Computed values

At the PET-OMAD-S (machine-learned potential) level, ordered Cd$_{0.5}$Zn$_{0.5}$S (P3m1) shows an E$_f$ of -0.7 eV atom⁻¹. According to vdW-DF2, Tl2CdCl4 (I4/mmm) has an E$_f$ of -1.4 eV atom⁻¹.